Relaxed structures from a DFT study of Li on Hf's site in HfZrO4 (P21)

They can include metastable forms and reference structures, such as a clean host or a free molecule. Learned potentials proposed many of the starting structures, and made any amorphous part.

A periodic cell (Hf15LiO64Zr16, charge +2, atomic moments summing to 0.9 μB), relaxed in r2SCAN with forces of up to 0.50 eV/Å left:
96
Lattice="-0.0046 0 10.5321 10.0993 0 5.2652 -0.0023 10.1551 5.266" pbc="T T T"
O 2.113 0.687 2.053
Zr 1.294 2.492 2.501
Zr 3.81 0.015 2.812
O 2.924 3.245 3.348
O 0.055 1.249 3.758
O 5.242 1.285 3.852
O 0.182 6.385 3.904
O 0.203 3.813 4.059
O 2.831 0.785 4.614
O 2.845 5.792 4.553
Hf 3.933 2.536 5.099
Hf 6.315 0.005 5.383
Hf 1.127 5.149 5.415
Li 1.317 9.708 5.768
O 2.203 3.303 5.932
O 7.17 3.359 5.984
O 2.174 8.059 6.032
O 4.961 1.248 6.434
O 4.801 6.346 6.493
O 4.826 3.793 6.687
O 7.458 0.909 7.023
O 2.164 0.788 7.214
O 7.196 5.851 7.176
O 2.052 5.65 7.252
Zr 1.237 2.659 7.564
Zr 6.215 2.555 7.747
Zr 1.165 7.625 7.743
Zr 6.124 7.593 7.756
Zr 3.808 5.086 8.073
Zr 8.902 5.072 8.09
O 2.871 3.256 8.642
O 7.885 3.319 8.636
O 2.874 8.324 8.649
O 7.78 8.305 8.735
O 5.042 1.274 9.103
O 5.189 6.352 9.146
O 0.155 6.297 9.17
O 0.153 3.678 9.265
O 5.263 3.838 9.321
O 0.173 8.849 9.375
O 5.227 8.903 9.361
O 1.259 1.17 9.568
O 7.754 0.807 9.796
O 7.915 5.854 9.831
O 2.584 0.821 9.896
O 2.808 5.815 9.861
Hf 8.887 2.547 10.327
Hf 3.925 2.673 10.376
Hf 3.856 7.623 10.372
Hf 9.008 7.747 10.385
Hf 6.13 0.031 10.713
O 0.51 1.428 10.683
Hf 1.147 5.018 10.71
Hf 6.266 5.12 10.689
Hf 1.174 10.14 10.702
O 7.23 3.312 11.237
O 2.231 3.314 11.27
O 2.261 8.452 11.308
O 7.313 8.459 11.332
O 4.745 1.296 11.689
O 4.852 6.384 11.747
O 9.893 1.255 11.768
O 9.858 6.405 11.761
O 9.87 3.836 11.868
O 4.842 3.852 11.906
O 4.918 8.914 11.923
O 9.886 8.972 11.985
O 7.098 0.805 12.432
O 2.128 5.786 12.456
O 7.193 5.813 12.459
Zr 6.172 2.591 12.972
Zr 6.197 7.604 13.005
Zr 1.171 7.649 13.057
Zr 3.862 10.104 13.218
Zr 3.836 5.115 13.329
Zr 8.912 5.106 13.302
Zr 8.814 10.01 13.411
O 7.862 3.322 13.884
O 2.88 8.371 13.906
O 7.868 8.3 14.013
O 5.21 6.362 14.411
O 0.075 8.965 14.437
O 5.226 3.834 14.594
O 5.232 8.91 14.592
O 8.069 0.79 14.955
O 7.865 5.808 15.107
Hf 8.719 2.625 15.566
Hf 3.832 7.602 15.633
Hf 8.928 7.539 15.673
Hf 6.166 5.116 15.976
O 7.392 8.563 16.696
O 9.881 6.252 17.035
O 9.957 8.8 17.132
O 9.853 3.593 17.195
O 4.832 8.89 17.19
Zr 8.665 9.852 18.347

A periodic cell (Hf15LiO64Zr16, charge +2, net moment 1 μB), relaxed in HSE06 with forces of up to 0.18 eV/Å left:
96
Lattice="-0.0046 0 10.5321 10.0993 0 5.2652 -0.0023 10.1551 5.266" pbc="T T T"
Zr 1.027 2.706 2.531
O 2.827 3.282 3.356
O 0.203 1.3 3.866
O 5.312 1.268 3.915
O 0.211 6.366 3.887
O 0.152 3.853 4.077
O 2.82 0.786 4.377
O 2.861 5.863 4.546
O 7.98 0.709 4.614
Hf 3.86 2.551 5.099
Hf 1.179 0.032 5.441
Hf 6.295 0.012 5.462
Hf 1.189 5.11 5.463
O 2.277 8.589 5.912
O 7.235 3.212 6.009
O 2.223 3.341 6.018
O 4.914 6.287 6.42
O 4.848 1.239 6.455
O 9.954 1.368 6.607
O 4.879 3.768 6.719
O 2.227 5.952 7.143
O 2.204 0.748 7.235
O 7.186 0.7 7.24
O 7.243 5.806 7.17
Zr 6.275 7.576 7.712
Zr 6.226 2.514 7.766
Zr 1.145 2.566 7.761
Zr 1.088 7.635 7.809
Zr 8.967 0.026 8.034
Zr 3.851 5.065 8.032
Zr 8.899 5.157 8.104
Zr 4.072 10.087 8.184
O 7.901 3.306 8.626
O 2.838 8.424 8.573
O 7.891 8.354 8.601
O 2.842 3.248 8.697
O 0.085 1.363 9.036
O 5.19 6.346 9.065
O 0.178 6.382 9.147
O 4.965 1.249 9.178
O 5.242 3.821 9.346
O 0.187 8.934 9.342
O 5.247 8.884 9.323
O 0.177 3.856 9.352
O 7.842 0.795 9.803
O 2.832 5.82 9.804
O 7.899 5.873 9.823
O 2.605 0.442 10.27
Hf 8.886 2.549 10.376
Hf 3.902 2.671 10.446
Hf 3.848 7.573 10.352
Hf 8.982 7.678 10.355
Li 0.427 0.073 10.532
Hf 6.212 0.018 10.719
Hf 1.155 5.112 10.727
Hf 6.247 5.104 10.69
O 7.27 8.361 11.24
O 2.16 3.242 11.318
O 7.22 3.284 11.266
O 2.243 8.427 11.264
O 9.923 1.295 11.71
O 4.87 6.347 11.701
O 4.722 1.259 11.815
O 9.935 6.372 11.758
O 4.86 3.822 11.95
O 4.909 8.86 11.907
O 9.911 3.836 11.961
O 9.919 8.873 11.978
O 2.17 5.821 12.448
O 7.173 0.751 12.465
O 7.232 5.79 12.451
Zr 6.248 2.571 13.03
Zr 6.315 7.613 12.97
Zr 1.155 7.686 13.037
Zr 3.902 10.042 13.192
Zr 8.935 0.01 13.321
Zr 3.824 5.082 13.322
Zr 8.91 5.088 13.357
O 7.881 3.311 13.932
O 2.933 8.311 13.872
O 7.963 8.332 13.874
O 5.255 6.332 14.342
O 0.146 8.89 14.503
O 5.303 8.889 14.543
O 5.189 3.806 14.603
O 7.91 5.835 15.105
Hf 4.052 7.527 15.532
Hf 8.91 7.652 15.648
Hf 8.974 2.519 15.657
Hf 6.278 4.996 15.966
O 7.236 8.402 16.5
O 2.433 9.914 16.63
O 9.921 6.414 17.034
O 9.878 3.911 17.225
O 4.87 8.843 17.185
O 9.927 8.934 17.173

A periodic cell (Hf15LiO64Zr16, charge +1), relaxed in HSE06 with forces of up to 0.13 eV/Å left:
96
Lattice="-0.0046 0 10.5321 10.0993 0 5.2652 -0.0023 10.1551 5.266" pbc="T T T"
Zr 1.022 2.708 2.512
O 2.827 3.27 3.35
O 0.209 1.3 3.85
O 5.291 1.261 3.899
O 0.2 6.372 3.888
O 0.151 3.852 4.073
O 2.816 0.772 4.38
O 7.942 0.718 4.601
O 2.853 5.857 4.559
Hf 3.856 2.536 5.091
Hf 1.183 0.025 5.435
Hf 6.27 0.01 5.468
Hf 1.185 5.102 5.464
O 7.228 3.224 5.997
O 2.213 3.319 6.005
O 2.332 8.57 5.974
O 4.902 6.295 6.433
O 4.837 1.244 6.463
O 9.953 1.368 6.589
O 4.871 3.777 6.716
O 2.197 0.728 7.243
O 7.194 0.712 7.228
O 7.232 5.796 7.172
O 2.214 5.914 7.156
Zr 6.277 7.574 7.727
Zr 6.216 2.52 7.763
Zr 1.143 2.559 7.757
Zr 1.108 7.654 7.769
Zr 8.972 0.031 8.007
Zr 3.854 5.056 8.05
Zr 8.894 5.154 8.109
Zr 4.045 10.073 8.141
O 7.899 3.301 8.625
O 2.848 8.397 8.593
O 7.894 8.353 8.612
O 2.845 3.213 8.687
O 0.059 1.37 9.021
O 5.194 6.339 9.078
O 0.183 6.388 9.136
O 5.061 1.254 9.159
O 0.197 8.938 9.318
O 5.231 8.884 9.334
O 5.22 3.81 9.355
O 0.178 3.856 9.354
O 7.877 0.779 9.805
O 2.837 5.811 9.814
O 7.89 5.868 9.823
O 2.698 0.524 10.266
Hf 8.888 2.546 10.374
Hf 3.871 2.599 10.447
Hf 3.844 7.579 10.361
Hf 8.982 7.697 10.363
Li 0.706 0.101 10.471
Hf 6.238 0.013 10.719
Hf 1.151 5.118 10.728
Hf 6.234 5.092 10.692
O 7.248 8.36 11.241
O 2.157 3.258 11.316
O 7.22 3.283 11.26
O 2.22 8.403 11.253
O 9.94 1.298 11.696
O 4.864 6.343 11.711
O 9.935 6.373 11.748
O 4.788 1.26 11.815
O 4.886 8.872 11.946
O 4.849 3.806 11.954
O 9.908 3.835 11.962
O 9.902 8.866 11.968
O 7.204 0.76 12.455
O 2.161 5.815 12.46
O 7.227 5.79 12.452
Zr 6.246 2.563 13.029
Zr 6.296 7.609 12.983
Zr 1.153 7.689 13.037
Zr 8.937 0.009 13.327
Zr 3.826 5.084 13.326
Zr 3.885 10.062 13.271
Zr 8.91 5.093 13.357
O 7.883 3.319 13.923
O 2.926 8.301 13.872
O 7.949 8.338 13.872
O 5.245 6.329 14.351
O 0.148 8.896 14.496
O 5.184 3.801 14.604
O 5.29 8.881 14.578
O 7.91 5.839 15.105
Hf 4.01 7.558 15.57
Hf 8.922 7.658 15.631
Hf 8.959 2.504 15.652
Hf 6.263 5.008 15.96
O 7.259 8.391 16.507
O 2.509 9.962 16.755
O 9.911 6.418 17.033
O 9.87 3.915 17.222
O 4.925 8.839 17.211
O 9.924 8.937 17.166

A periodic cell (Hf15LiO64Zr16, net moment 1 μB), relaxed in HSE06 with forces of up to 0.18 eV/Å left:
96
Lattice="-0.0046 0 10.5321 10.0993 0 5.2652 -0.0023 10.1551 5.266" pbc="T T T"
O 2.271 0.707 1.616
Zr 1.065 2.658 2.466
O 2.855 3.246 3.316
O 0.229 1.288 3.844
O 5.287 1.255 3.85
O 0.203 6.347 3.864
O 0.171 3.828 4.039
O 2.847 0.745 4.44
O 2.878 5.766 4.544
O 7.935 0.732 4.571
Hf 3.859 2.538 5.063
Hf 1.178 0.021 5.417
Hf 1.183 5.087 5.449
O 7.233 3.228 5.983
O 2.192 3.255 5.958
O 2.204 8.102 5.995
O 4.857 1.231 6.408
O 4.862 6.3 6.449
O 9.821 1.395 6.62
O 4.867 3.762 6.693
O 7.152 0.673 7.224
O 2.142 5.692 7.235
O 7.223 5.797 7.165
O 2.198 0.734 7.255
Zr 6.236 2.507 7.722
Zr 1.163 2.571 7.741
Zr 1.183 7.642 7.668
Zr 6.257 7.587 7.706
Zr 8.976 0.027 8
Zr 3.863 5.043 8.05
Zr 8.904 5.134 8.074
Zr 4.013 10.102 8.128
O 7.911 3.287 8.593
O 2.875 8.378 8.618
O 7.878 8.352 8.604
O 2.868 3.204 8.687
O 0.081 1.38 9
O 4.925 1.245 9.137
O 5.221 6.343 9.088
O 0.185 6.389 9.134
O 5.267 3.809 9.332
O 0.196 3.862 9.335
O 0.195 8.939 9.301
O 5.238 8.885 9.309
O 7.846 0.797 9.771
O 2.871 5.804 9.825
O 7.911 5.841 9.808
Hf 3.857 7.579 10.344
Hf 8.968 7.661 10.35
Hf 8.909 2.542 10.35
Hf 3.921 2.67 10.45
Hf 1.155 5.143 10.706
Hf 6.257 5.105 10.692
Hf 6.285 10.139 10.69
O 2.45 0.825 10.855
O 7.242 3.285 11.235
O 7.243 8.334 11.226
O 2.192 3.356 11.29
O 2.241 8.418 11.273
O 4.859 1.273 11.742
O 9.936 1.285 11.683
O 4.875 6.339 11.715
O 9.909 6.338 11.738
O 4.885 3.818 11.943
O 9.9 3.814 11.934
O 4.903 8.839 11.9
O 9.867 8.853 11.944
O 7.232 0.74 12.436
O 7.238 5.788 12.45
O 2.18 5.866 12.452
Zr 6.278 2.547 13.002
Zr 6.28 7.591 13.006
Zr 1.142 7.685 13.023
Zr 3.916 10.046 13.162
Zr 8.962 0.014 13.328
Zr 3.837 5.08 13.316
Zr 8.942 5.099 13.346
O 7.902 3.309 13.896
O 7.931 8.345 13.871
O 2.866 8.407 13.911
O 5.226 6.323 14.351
O 0.133 8.868 14.482
O 5.213 3.795 14.586
O 5.254 8.889 14.552
O 7.899 5.839 15.086
Hf 8.981 2.5 15.627
Hf 3.869 7.577 15.615
Hf 8.931 7.654 15.6
Hf 6.238 5.037 15.948
Li 0.98 9.671 15.927
Hf 6.224 10.142 15.954
O 7.238 8.376 16.491
O 9.902 6.417 17.023
O 9.909 3.913 17.2
O 4.868 8.869 17.196
O 9.921 8.927 17.153

A periodic cell (Hf15LiO64Zr16, charge -1), relaxed in HSE06 with forces of up to 0.28 eV/Å left:
96
Lattice="-0.0046 0 10.5321 10.0993 0 5.2652 -0.0023 10.1551 5.266" pbc="T T T"
Zr 1.102 2.606 2.411
O 2.854 3.259 3.336
O 0.226 1.284 3.83
O 5.261 1.253 3.828
O 0.204 6.359 3.871
O 0.174 3.826 4.041
O 2.844 0.749 4.449
O 7.912 0.738 4.568
O 2.884 5.751 4.555
Hf 3.858 2.538 5.059
Hf 1.182 0.022 5.408
Hf 1.185 5.08 5.449
O 2.19 3.241 5.963
O 7.225 3.236 5.984
O 2.195 8.048 5.997
O 4.851 1.228 6.407
O 4.861 6.303 6.456
O 9.815 1.371 6.588
O 4.861 3.762 6.698
O 7.15 0.673 7.218
O 2.13 5.652 7.248
O 7.221 5.79 7.176
O 2.195 0.72 7.277
Zr 6.221 2.502 7.737
Zr 1.165 2.568 7.748
Zr 1.184 7.636 7.667
Zr 6.252 7.593 7.717
Zr 8.971 0.026 7.994
Zr 3.858 5.027 8.071
Zr 8.909 5.123 8.085
Zr 3.964 10.131 8.065
O 7.904 3.281 8.596
O 7.891 8.339 8.607
O 2.87 8.389 8.605
O 2.865 3.192 8.697
O 0.052 1.392 8.992
O 4.973 1.237 9.116
O 5.22 6.334 9.089
O 0.17 6.393 9.133
O 5.245 3.789 9.346
O 0.201 3.866 9.342
O 0.189 8.938 9.309
O 5.239 8.877 9.303
O 7.863 0.793 9.772
O 2.852 5.843 9.813
O 7.911 5.836 9.816
Hf 8.927 2.544 10.345
Hf 3.858 7.596 10.334
Hf 8.986 7.674 10.357
Hf 3.858 2.599 10.484
O 2.564 0.861 10.742
Hf 6.248 5.083 10.687
Hf 1.152 5.163 10.717
Hf 6.264 10.136 10.68
O 7.259 3.286 11.236
O 7.248 8.341 11.226
O 2.218 3.468 11.32
O 2.236 8.425 11.264
O 4.949 1.275 11.733
O 9.952 1.284 11.671
O 4.873 6.333 11.701
O 9.902 6.334 11.74
O 9.903 3.812 11.94
O 4.892 8.844 11.907
O 4.887 3.799 11.958
O 9.88 8.858 11.95
O 2.366 0.881 12.194
O 7.264 0.731 12.433
O 7.229 5.784 12.452
O 2.18 5.907 12.464
Zr 6.279 2.538 12.996
Zr 6.271 7.587 12.998
Zr 1.147 7.701 13.032
Zr 3.918 10.053 13.189
Zr 8.963 0.013 13.33
Zr 3.825 5.07 13.309
Zr 8.937 5.096 13.344
O 7.908 3.312 13.897
O 7.926 8.335 13.872
O 2.876 8.401 13.913
O 5.216 6.324 14.346
O 0.148 8.888 14.502
O 5.222 3.79 14.593
O 5.262 8.883 14.552
O 7.894 5.838 15.094
Hf 8.966 2.508 15.627
Hf 3.866 7.58 15.619
Hf 8.928 7.654 15.603
Li 0.996 9.877 15.935
Hf 6.24 10.143 15.944
Hf 6.234 5.038 15.954
O 7.239 8.366 16.496
O 9.891 6.415 17.034
O 9.911 3.895 17.198
O 4.87 8.87 17.19
O 9.92 8.928 17.157

A periodic cell (Hf15LiO64Zr16, charge -2, net moment 1 μB), relaxed in HSE06 with forces of up to 0.11 eV/Å left:
96
Lattice="-0.0046 0 10.5321 10.0993 0 5.2652 -0.0023 10.1551 5.266" pbc="T T T"
O 2.236 0.798 1.943
Zr 1.179 2.489 2.4
Zr 3.823 0.008 2.77
O 2.868 3.269 3.347
O 5.209 1.274 3.812
O 0.213 1.28 3.875
O 0.202 6.357 3.871
O 0.17 3.823 4.062
O 2.872 0.727 4.602
O 7.874 0.754 4.558
O 2.885 5.761 4.573
Hf 3.86 2.542 5.078
Hf 1.165 0.015 5.427
Hf 1.177 5.073 5.44
O 2.178 3.25 5.966
O 7.241 3.26 5.972
O 2.21 8.129 6.005
O 4.854 1.26 6.446
O 4.859 6.327 6.473
O 9.756 1.368 6.607
O 4.871 3.792 6.693
O 7.16 0.672 7.207
O 2.135 5.694 7.237
O 7.222 5.797 7.194
O 2.168 0.712 7.28
Zr 6.242 2.518 7.722
Zr 1.148 2.565 7.749
Zr 1.169 7.647 7.673
Zr 6.226 7.628 7.74
Zr 8.961 0.029 8.005
Zr 3.861 5.066 8.063
Zr 8.931 5.099 8.076
O 2.887 3.207 8.625
O 7.915 3.274 8.599
O 2.854 8.349 8.628
O 7.886 8.356 8.623
O 0.047 1.393 9.013
O 5.19 1.274 9.102
O 5.223 6.348 9.105
O 0.174 6.386 9.138
O 5.239 3.825 9.34
O 0.202 3.862 9.331
O 0.183 8.925 9.312
O 5.222 8.877 9.332
O 2.785 0.765 9.83
O 7.905 0.758 9.803
O 2.866 5.81 9.829
O 7.918 5.829 9.821
Hf 8.93 2.543 10.348
Hf 3.887 2.601 10.388
Hf 3.856 7.614 10.355
Hf 8.983 7.683 10.363
Hf 6.242 0.004 10.688
Hf 1.159 5.131 10.727
Hf 6.253 5.096 10.698
Hf 6.224 10.139 10.682
O 7.243 3.281 11.228
O 2.223 3.357 11.245
O 7.229 8.342 11.229
O 2.186 8.37 11.252
O 4.859 1.268 11.677
O 9.936 1.291 11.705
O 4.868 6.345 11.722
O 9.904 6.332 11.736
O 9.898 3.815 11.949
O 4.862 8.874 11.938
O 4.889 3.81 11.962
O 9.847 8.836 11.969
O 7.228 0.737 12.44
O 2.173 5.845 12.47
O 7.227 5.801 12.459
Zr 6.255 2.54 13.005
Zr 6.245 7.617 12.995
Zr 1.151 7.692 13.036
Zr 3.843 5.076 13.329
Zr 8.928 5.102 13.347
Zr 3.896 10.129 13.287
Zr 8.95 0.016 13.354
O 7.897 3.313 13.882
O 2.901 8.327 13.87
O 7.901 8.331 13.89
O 5.234 6.339 14.369
O 0.157 8.894 14.511
O 5.232 3.808 14.6
O 5.231 8.905 14.585
O 7.908 5.828 15.105
Hf 8.967 2.51 15.64
Hf 3.863 7.593 15.627
Hf 8.922 7.652 15.615
Hf 6.235 5.059 15.97
Li 1.243 9.893 15.968
O 7.228 8.357 16.508
O 9.896 6.403 17.034
O 9.941 3.873 17.196
O 4.858 8.887 17.21
O 9.896 8.925 17.172

A periodic cell (Hf15LiO64Zr16, charge -3), relaxed in HSE06 with forces of up to 0.25 eV/Å left:
96
Lattice="-0.0046 0 10.5321 10.0993 0 5.2652 -0.0023 10.1551 5.266" pbc="T T T"
O 2.243 0.821 1.955
Zr 1.177 2.498 2.401
Zr 3.826 0.023 2.763
O 2.867 3.271 3.35
O 5.213 1.279 3.835
O 0.221 1.28 3.876
O 0.195 6.353 3.871
O 0.172 3.823 4.062
O 2.884 0.723 4.591
O 7.863 0.744 4.564
O 2.888 5.76 4.578
Hf 3.856 2.539 5.089
Hf 1.172 0.02 5.417
Hf 1.183 5.074 5.446
O 2.172 3.25 5.959
O 7.24 3.266 5.97
O 2.212 8.129 6.007
O 4.844 1.282 6.477
O 4.862 6.338 6.476
O 9.756 1.377 6.612
O 4.869 3.809 6.692
O 2.139 0.707 7.188
O 7.169 0.68 7.205
O 2.132 5.705 7.238
O 7.217 5.793 7.2
Zr 6.235 2.53 7.73
Zr 6.223 7.631 7.741
Zr 1.171 7.653 7.67
Zr 1.159 2.535 7.752
Zr 8.966 0.028 7.997
Zr 3.826 0.026 8.126
Zr 3.853 5.068 8.082
Zr 8.922 5.098 8.083
O 2.875 3.255 8.596
O 7.918 3.272 8.602
O 7.891 8.341 8.62
O 2.859 8.361 8.623
O 0.029 1.392 9.006
O 5.288 1.276 9.116
O 0.168 6.383 9.13
O 5.223 6.352 9.116
O 5.215 3.808 9.345
O 0.195 3.857 9.337
O 0.179 8.917 9.299
O 5.231 8.885 9.323
O 7.931 0.738 9.81
O 2.919 0.762 9.773
O 2.856 5.835 9.833
O 7.91 5.819 9.83
Hf 3.813 2.469 10.355
Hf 8.934 2.538 10.353
Hf 3.858 7.638 10.366
Hf 8.981 7.688 10.366
Hf 6.244 0.012 10.687
Hf 1.159 5.128 10.72
Hf 6.23 5.072 10.703
Hf 6.204 10.149 10.709
O 7.251 3.275 11.232
O 2.209 3.35 11.238
O 7.224 8.345 11.229
O 2.165 8.351 11.241
O 4.902 1.278 11.722
O 9.916 1.282 11.701
O 4.856 6.346 11.725
O 9.9 6.329 11.734
O 4.847 8.882 11.937
O 4.899 3.814 11.986
O 9.906 3.807 11.956
O 9.849 8.835 11.964
O 7.236 0.728 12.445
O 2.162 5.829 12.476
O 7.218 5.801 12.461
Zr 6.244 2.541 13.007
Zr 6.223 7.635 12.987
Zr 1.146 7.686 13.029
Zr 3.843 5.067 13.325
Zr 8.916 5.095 13.341
Zr 8.946 0.013 13.354
O 7.895 3.315 13.885
O 2.893 8.309 13.869
O 7.896 8.329 13.885
O 5.23 6.34 14.371
O 0.159 8.886 14.501
O 5.227 3.808 14.612
O 5.241 8.894 14.585
O 7.907 5.825 15.107
Hf 8.96 2.503 15.639
Hf 3.861 7.604 15.628
Hf 8.917 7.653 15.606
Li 1.397 9.922 15.895
Hf 6.232 5.065 15.97
O 7.227 8.349 16.509
O 9.892 6.403 17.029
O 9.931 3.879 17.198
O 4.861 8.892 17.207
O 9.888 8.922 17.162

A periodic cell (Hf15LiO64Zr16, charge +3), relaxed in HSE06 with forces of up to 0.14 eV/Å left:
96
Lattice="-0.0046 0 10.5321 10.0993 0 5.2652 -0.0023 10.1551 5.266" pbc="T T T"
O 2.105 0.697 2.062
Zr 1.285 2.502 2.569
Zr 3.804 0.002 2.815
O 2.91 3.282 3.346
O 0.041 1.245 3.757
O 5.237 1.282 3.829
O 0.177 6.396 3.888
O 0.19 3.819 4.055
O 2.845 5.816 4.532
O 2.823 0.797 4.589
Hf 3.945 2.531 5.094
Hf 1.129 5.164 5.413
Li 1.289 9.645 5.836
O 2.206 3.323 5.92
O 7.166 3.37 6.002
O 2.163 8.056 6.054
O 4.993 1.233 6.423
O 4.805 6.346 6.503
O 4.827 3.781 6.697
O 7.49 0.925 7.011
O 2.198 0.813 7.209
O 7.223 5.891 7.161
O 2.067 5.66 7.256
Zr 1.246 2.666 7.518
Zr 6.224 2.543 7.741
Zr 1.158 7.613 7.759
Zr 6.127 7.591 7.762
Zr 3.81 5.075 8.066
Zr 8.896 5.075 8.086
O 7.872 3.337 8.633
O 2.845 3.245 8.657
O 2.845 8.334 8.667
O 7.747 8.351 8.765
O 5.002 1.279 9.081
O 5.18 6.351 9.131
O 0.143 3.666 9.249
O 0.155 6.284 9.165
O 5.271 3.845 9.298
O 0.153 8.838 9.378
O 5.205 8.9 9.351
O 1.291 1.114 9.614
O 7.736 0.821 9.773
O 7.923 5.872 9.812
O 2.52 0.791 9.901
O 2.823 5.776 9.859
Hf 8.874 2.545 10.329
Hf 3.969 2.685 10.37
Hf 3.854 7.607 10.371
Hf 9.003 7.746 10.392
O 0.63 1.498 10.63
Hf 6.337 10.143 10.629
Hf 6.133 0.019 10.712
Hf 1.131 5.011 10.692
Hf 6.277 5.131 10.682
Hf 1.174 10.131 10.704
O 7.212 3.316 11.245
O 2.199 3.218 11.257
O 2.267 8.45 11.333
O 7.317 8.457 11.357
O 4.747 1.289 11.69
O 9.912 1.255 11.775
O 4.868 6.377 11.756
O 9.863 6.406 11.773
O 9.868 3.843 11.869
O 4.827 3.856 11.907
O 4.932 8.899 11.917
O 9.883 8.976 12.004
O 7.12 0.827 12.426
O 2.148 5.766 12.437
O 7.214 5.831 12.455
Zr 6.171 2.59 12.971
Zr 6.205 7.593 13.008
Zr 1.175 7.636 13.051
Zr 3.882 10.078 13.175
Zr 3.847 5.124 13.34
Zr 8.904 5.097 13.302
Zr 8.799 9.997 13.424
O 7.835 3.337 13.891
O 2.846 8.41 13.916
O 7.838 8.316 14.035
O 5.21 6.372 14.411
O 0.076 8.98 14.425
O 5.222 3.836 14.582
O 5.212 8.918 14.575
O 8.111 0.79 14.945
O 7.872 5.801 15.093
Hf 8.701 2.635 15.572
Hf 3.823 7.609 15.638
Hf 8.915 7.53 15.684
Hf 6.167 5.123 15.975
O 7.395 8.583 16.727
O 9.895 6.241 17.04
O 9.877 3.579 17.207
O 9.957 8.788 17.151
O 4.835 8.886 17.204
Zr 8.653 9.847 18.335

A periodic cell (Hf15LiO64Zr16, charge +3), relaxed in HSE06 with forces of up to 0.72 eV/Å left:
96
Lattice="-0.0046 0 10.5321 10.0993 0 5.2652 -0.0023 10.1551 5.266" pbc="T T T"
O 2.115 0.736 2.057
Zr 1.248 2.482 2.61
Zr 3.789 0.012 2.808
O 2.893 3.286 3.327
O 0.045 1.233 3.778
O 5.228 1.283 3.813
O 0.177 6.371 3.89
O 0.181 3.802 4.078
O 2.845 5.803 4.532
O 2.82 0.805 4.593
Hf 3.944 2.525 5.093
Hf 1.13 5.154 5.42
Li 1.312 9.682 5.829
O 2.212 3.318 5.934
O 7.192 3.381 5.997
O 2.162 8.058 6.053
O 5.004 1.237 6.406
O 4.798 6.34 6.51
O 4.83 3.78 6.688
O 7.505 0.928 7.004
O 2.212 0.818 7.196
O 7.214 5.88 7.172
O 2.069 5.66 7.255
Zr 1.244 2.661 7.534
Zr 6.247 2.539 7.71
Zr 1.155 7.617 7.754
Zr 6.115 7.591 7.772
Zr 3.808 5.08 8.067
Zr 8.889 5.065 8.097
O 7.893 3.317 8.629
O 2.841 3.267 8.698
O 2.829 8.365 8.667
O 7.725 8.353 8.779
O 5.054 1.269 9.05
O 5.171 6.346 9.141
O 0.139 6.301 9.164
O 0.159 3.687 9.272
O 5.297 3.836 9.278
O 0.141 8.839 9.381
O 5.196 8.899 9.355
O 1.31 1.18 9.557
O 7.756 0.799 9.784
O 2.798 5.827 9.838
O 7.916 5.866 9.811
O 2.567 0.806 9.884
Hf 4.028 2.632 10.305
Hf 8.865 2.53 10.35
Hf 3.837 7.62 10.373
Hf 9.005 7.737 10.392
O 0.576 1.444 10.607
Hf 6.334 10.133 10.621
Hf 1.106 5.083 10.677
Hf 6.264 5.134 10.685
Hf 1.171 10.132 10.704
O 7.199 3.317 11.238
O 2.282 3.321 11.309
O 2.249 8.449 11.336
O 7.322 8.459 11.37
O 4.777 1.279 11.675
O 9.922 1.261 11.792
O 4.855 6.378 11.761
O 9.859 6.396 11.774
O 4.797 3.841 11.882
O 9.869 3.836 11.888
O 4.924 8.901 11.921
O 9.89 8.961 12.012
O 7.138 0.829 12.422
O 2.144 5.75 12.421
O 7.202 5.826 12.454
Zr 6.168 2.584 12.963
Zr 6.189 7.596 13.008
Zr 1.157 7.646 13.07
Zr 3.867 10.071 13.19
Zr 3.847 5.129 13.34
Zr 8.893 5.098 13.303
Zr 8.797 9.982 13.415
O 7.848 3.323 13.882
O 2.858 8.375 13.901
O 7.818 8.322 14.042
O 5.213 6.368 14.415
O 0.069 8.947 14.426
O 5.222 3.834 14.569
O 5.203 8.915 14.585
O 8.09 0.784 14.942
O 7.87 5.803 15.095
Hf 8.721 2.618 15.564
Hf 3.82 7.605 15.64
Hf 8.902 7.546 15.684
Hf 6.164 5.121 15.977
Hf 6.151 10.152 15.985
O 7.381 8.565 16.737
O 9.879 6.258 17.047
O 9.924 3.571 17.201
O 9.946 8.8 17.151
O 4.829 8.883 17.21
Zr 8.655 9.845 18.362
